compound	symmetry	case	theory	remark	result
KRbAl2S4	Pm	-	PBEsol	doubtful: the cell and its end members may not have kept one structure	energy of mixing ΔE_mix (reference states: RbAlS2 and KAlS2, both in space group Ama2) 0.462 meV atom⁻¹
Li2SrI4	C2/m	in the unit cell of Li2CaI4	HSE06	without LO-TO splitting	highest phonon wavenumber at q = 0 (without LO–TO splitting) 325 1/cm
Rb2KTeH	P4/mmm	-	WC	-	electron band mass 0.45 mₑ
TaNbRu4Ni2	I4/mmm	-	HSE06	-	DOS within ~0.2 eV of EF 0.527 states/eV per atom